calcium lead molybdenum oxide CaPb2MoO6 (space group C2/m) | PET-OMat-S (machine-learned potential) | bulk modulus: 97 GPa
Pt2SiGe2 (space group Cm) | PBEsol | bulk modulus: 103 GPa
Rb2I2BrCl (space group P-1), 2:2 superlattice | PBEsol | bulk modulus: 10 GPa
Hf-W-Sn compound Hf2WSn3 (space group R-3m) | PBEsol | bulk modulus: 133 GPa